Crystal, Space group, Case, Theory, Remark, Result
NiAl(110) with 1.1 Cl per nm² on its terrace, -, "etch step *Al + *Cl → AlCl(g) (the Al is an adatom, and takes Cl from the terrace), periodic surface cell, 0.92 nm² in area", RPBE//r²SCAN+rVV10, not checked against measurements, "energy of reaction with the products at infinite separation 0.45 eV; ΔE to the adsorbed final state, prior to desorption -1.52 eV; reaction energy of the product desorption step 1.97 eV"
gas-phase reaction Si(SiH3)(NMe2)3 → Si(SiH3)(NMe2)2 + NMe2, -, -, ωB97M-V//PBE0-D3(BJ), not checked against measurements, "bond-breaking enthalpy at 298 K 392.4 kJ mol⁻¹; ΔrG (298 K, 1 bar) 332 kJ mol⁻¹; ΔrG (500 K, 1 bar) 291 kJ mol⁻¹; ΔrG (700 K, 1 bar) 250 kJ mol⁻¹"
am-InGaZnO4 with a surface OH concentration of 6.9 per nm², -, "surface Zn atom (bonded to 5 O; 1.3 Å below the adsorbate-free surface's top heavy atom) beside the adsorbed product of the step O-H* + O-GaMe2* → (O)2GaMe* + CH4 (earlier: GaMe3 binds at O-H and loses Me as CH4), surface coverage 0.86 nm⁻²", PBEsol ΔSCF on r²SCAN+rVV10 geometries, "its lab check passed, but had no case like this; one small patch, and a learned potential made the glass; the surface is metastable, as it has a lower form; the product may have lower forms", Zn 2p3/2 relative binding energy (substrate line set to zero) 0.18 eV
Heusler ScCu2Ga, Fm-3m, -, PBEsol + Boltzmann transport with electron-phonon scattering, the same calculation in r2SCAN missed its lab check on Hall coefficients for a constant mean free path, weak-field ordinary Hall coefficient at 295 K 0.421 ×10⁻¹⁰ m³/C; phonon-limited Hall mobility μH at 295 K 2.4 cm² V⁻¹ s⁻¹
2×2 Al-adatom reconstruction of clean AlN(0001), -, "neutral In atom on Al's site, simulation box cross-sectional area: 1.00 nm2", r²SCAN+rVV10, "its k-points omit Γ, so the gap may be too wide", "highest occupied level of the slab (with In in an adatom's place, relative to vacuum) -4.41 eV; lowest unoccupied level of the slab (with In in an adatom's place, relative to vacuum) -3.14 eV; highest occupied level of the slab (with In in the top atomic layer (a site that bears an adatom), relative to vacuum) -4.39 eV; lowest unoccupied level of the slab (with In in the top atomic layer (a site that bears an adatom), relative to vacuum) -3.10 eV"
cubic RuAl, "Pm-3m, no. 221", "S in an interstitial position (S_i), ground-state configuration, S adjacent to 2 Al and 4 Ru, for H2S reacting to give dissolved S and free H2", DFT-r2SCAN, not checked against measurements, solution energy without ZPE correction 3.01 eV; heat of solution with zero-point correction 2.95 eV
hydroxylated (1-102) face of α-Al2O3 with 4.1 singly coordinated and 4.1 multiply coordinated OH groups per nm², -, "band of the O-H stretch of OH bonded to Al (5 modes per cell), computational cell 1.2 nm² in area", r²SCAN+rVV10, not checked against measurements, IR band intensity per simulation cell (electric field along the surface normal) 80 km/mol
non-crystalline In-Zn oxide of metal composition In:Zn = 1:3, -, "O atom (bonded to 4 Zn at 1.91 to 2.14 Å), no defects, quench #4", DFT-r2SCAN, such values missed their lab check; a learned potential made the glass, ¹⁷O quadrupolar coupling constant C_Q 4.00 MHz; asymmetry ηQ of the quadrupole coupling tensor 0.09
CH3CH2CH2CH2 adsorbed on Ru(10-15), -, -, RPBE//rev-vdW-DF2, the same calculation in rev-vdW-DF2 missed its lab check, formation energy relative to CH4(g) and H2(g) 2.91 eV
AbBcA BaCcB-stacked α-In2Se3 bilayer with the fourfold-coordinated sides facing outward, -, "stacking listed bottom to top, anions in uppercase", HSE06 on r²SCAN+rVV10 geometries, "not checked against measurements; a layer's own planes slip at some shifts, so it may keep its form only by symmetry", "ΔV (electrostatic potential averaged over atomic sites, top layer − bottom layer) 12.3 mV"
HfF4(100) with one added HfF4 unit, -, "reaction Hf* + 4 F* + 2 Hhfac(g) → HfF2(hfac)2(g) + 2 HF(g) at the added Hf atom (originally bonded to 6 F), 1.52 nm² cell", RPBE//r²SCAN+rVV10, r2SCAN+rVV10 missed its lab check on which materials etch, energy of the overall reaction per atom removed 0.20 eV
reaction step from Zn(C2H5)* and RhF6* to Zn(C2H5)F* and RhF5* on the Rh(111) facet, -, -, harmonic transition-state theory on optB88-vdW//rev-vdW-DF2, "the same calculation in rev-vdW-DF2 missed its lab check on barriers; the saddle is only one stage's, and another may be higher; a lower minimum than the products' lies just after the saddle; DFT didn't follow the whole path", "common logarithm of the rate constant of the back reaction in s⁻¹ per site, at 300 °C and unit coverages 1.4"
hybrid organosilica glass (SiCOH) with CH2 substituted for one in four bridging oxygens (simulation cell Si32C16O48H32), -, "reaction Si-O + HBr → Si-Br + H-O of one molecule with one Si-O bond, product structure from scission of a representative 1.62 Å bond in a 144° Si–O–Si bridge, target Si originally bound to 4 O, departing O to 2 Si", r²SCAN+rVV10, the glass is a bond-switching model; the attacked bond doesn't fully break, q_Bader(attacked Si) 3.16 e; Bader charge q(O) of the leaving atom -1.52 e; Bader charge of the bromine from the molecule -0.70 e; Bader effective charge of the H atom that undergoes transfer 0.68 e
"bare NiSi(010), in the setting Pnma, whose b is the shortest axis", -, "surface Ni atom (bonded to 5 Si, and to 2 C of the adsorbate; 0.2 Å above the adsorbate-free surface's top heavy atom) beside reacted MgCp2 (split into C5H5Mg (on Ni) and C5H5 (on Ni and Si)), coverage 0.89 per nm²", PBEsol ΔSCF on r²SCAN+rVV10 geometries, "its lab check passed, but had no case like this; the thin slab distorts; the surface is metastable, as it has a lower form; its calibration, in a metal, may not carry over; other products may be lower", Ni 2p3/2 core-electron binding energy (CEBE) from EF on a scale anchored to one measured line 852.82 eV
extra Mo atom in H-free amorphous silicon oxycarbide with 9% C, -, "charge state 0, averaged over the lowest-energy site in each cell", DD-PBE0 on r²SCAN geometries, not checked against measurements; the glass is a bond-switching model, dissolution energy with respect to a free Mo atom -1.80 eV
the gas-phase dissociative electron attachment e⁻ + LaCl2(SMe) → LaCl2 + SMe⁻, -, -, PBE0-D3(BJ)//ωB97X-D3(BJ), not checked against measurements, thermochemical threshold Eth(0 K) 1.97 eV
gas-phase dissociative ionization e⁻ + CuF(vtms) → CuF⁺ + SiMe3(vinyl) + 2 e⁻, -, vtms: vinyltrimethylsilane, B2GP-PLYP-D3(BJ)//ωB97X-D3(BJ), not checked against measurements, thermochemical threshold Eth(0 K) 13.10 eV
Mo, Im-3m, "H-N pair (interstitial H and interstitial N), 108-site supercell, 3.56 Å apart, sharing 1 host neighbour, H beside 4 Mo, N beside 6 Mo", RPBE on rescaled r²SCAN geometries, "not checked against measurements; the interaction reaches far, so further shells and periodic images may matter", pair binding energy (positive when binding is favorable) 0.061 eV
solid Ru(C5Me5)(C6H5BN) (C6H5BN has SMILES N#CB1C=CC=C[CH-]1), -, "molecular crystal, space group P21/c, 4 formula units per primitive cell", rev-vdW-DF2, -, average Ru–B bond length 2.302 angstrom; average Ru–C bond length 2.209 angstrom; closest approach of nitrogen and hydrogen atoms in different molecules 2.37 angstrom; closest approach of carbon and hydrogen atoms in different molecules 2.67 angstrom; closest intermolecular H···H contact 2.27 angstrom
CuAu-ordered GaAlAs2, P-4m2, "Ag on Al's site, an ordered alloy", DFT-HSE06, -, zero-phonon line for electron capture in charge state -1 1.01 eV; relaxation energy for electron capture in charge state -1 0.13 eV; mean energy of the phonons coupled to electron capture by a center of charge -1 33 meV; lower bound on the HR factor for electron capture at charge -1 3.9; classical barrier height Eb for radiationless electron capture at defect charge -1 1.48 eV; emission peak energy for radiative electron capture in charge state -1 0.88 eV
bare Co(0001), -, "ordered monolayer of the thiol C4H10S (R-SH → RS* + ½ H2, R = butyl), 3.81 molecules per nm², 1 per cell", rev-vdW-DF2, this kind of calculation missed its lab check; such tilts were far too large, polar angle of the tail axis measured from the substrate normal 59 °
"reconstructed fluorinated wurtzite ZnO(10-10) surface bearing F, after adsorption of 3.0 HF molecules per nm²", -, "periodic surface cell, 1.34 nm² in area", r²SCAN+rVV10, "a rebuilt layer, which a real surface needn't reach", valence band maximum of the slab's upper half relative to vacuum -7.17 eV; LUMO energy of the top half of the slab with respect to the vacuum level -5.23 eV
amorphous indium gallium zinc oxide with an atomic ratio of In:Ga:Zn = 1:1:4, -, "O atom (bonded to 2 In and 2 Zn; 2.52 Å from the defect) at an O vacancy (charge +2; the missing O was bonded to 2 In, 1 Ga and 1 Zn; nearest metals In at 1.9 Å, Zn at 2.0 Å, Ga at 2.4 Å, In at 2.6 Å and Zn at 3.2 Å)", HSE06 on r²SCAN geometries, such values missed their lab check; a learned potential made the glass, ¹⁷O quadrupolar coupling constant C_Q 2.68 MHz
Si on C's site near the interface of SiO2 on 4H-SiC(11-20), -, "0.3 Å into the 4H-SiC from interface 2, at a site bonded to 1 O + 3 Si", DFT-HSE06, one site in one model; includes a wider rearrangement of the stack; its depth differs with its charge; this method missed its lab check, "ε(+2/+1) − E_VBM, 4H-SiC 1.16 eV; ε(+2/+1) relative to the conduction band minimum of 4H-SiC, measured downward 1.97 eV; E(+2/+1) − EV, with EV of amorphous SiO2 3.27 eV; E_CBM(a-SiO2) − ε(+2/+1) 4.20 eV"